Crystal; Case; Theory; Remark; WF [eV]
HfSnSe₂Te₂; 2D sheet, at the lattice parameters of HfTiSe₂Te₂; PBE; -; 4.9
TiMoTe₄; 2D sheet, +2% uniaxial strain along the shortest lattice vector; r2SCAN+rVV10; doubtful; 5.2
PbCrTe₃; 2D sheet; PW91; -; 4.9
NbS₂; 2D sheet; r2SCAN; -; 5.5
HfSnS₂Se₂; 2D sheet, uniaxial strain of +1% in the sheet plane, transverse to the shortest primitive vector; RPBE; doubtful; 6.0
SnZrS2Se2; sheet, on the lattice of SnPtS2Se2; WC; -; 5.9
PbHfNP; 2D sheet, under an in-plane biaxial strain of +3%; LDA; doubtful; 4.8
NbTe₂; 2D sheet; PBEsol; -; 5.1
TiSnS₂Se₂; 2D sheet, at the lattice parameters of HfSnS₂Se₂; LDA; -; 6.2
ZrSnTe4; sheet; HSE06; doubtful: this k-mesh is coarse for a metal; 5.3
FeCoSeTe; 2D sheet; LDA; doubtful; 3.9
HfVS₄; 2D sheet, uniaxial strain of +0.8% in the sheet plane, transverse to the shortest primitive vector; LDA; -; 6.0
BiGaSe₂Te; 2D sheet; revTPSS; -; 5.5
MoSnSe4; sheet; revPBE; -; 5.1
MoS2; sheet, on the lattice of VS2; LDA; -; 5.3
Mo₂ReS₃Se₃; 2D sheet, under an in-plane biaxial strain of +1%; PW91; doubtful; 4.1
HfVSe₂Te₂; 2D sheet, +2% uniaxial strain along the shortest lattice vector, other dimensions fixed; PBE; doubtful; 5.2
VO2; sheet, on the lattice of WO2; PBE; -; 7.6
NbZrS2Te2; sheet, +2.4% biaxial strain in its plane; LDA; -; 5.1
MnFePBr; 2D sheet; PBEsol; doubtful; 5.2
CrNbTe₄; 2D sheet; optB86b-vdW; -; 4.8
CuO; 2D sheet; PBEsol; -; 5.0
NbW₃O₈; 2D sheet; r2SCAN; -; 7.2
CuPbO₂; 2D sheet; PBE; doubtful; 3.9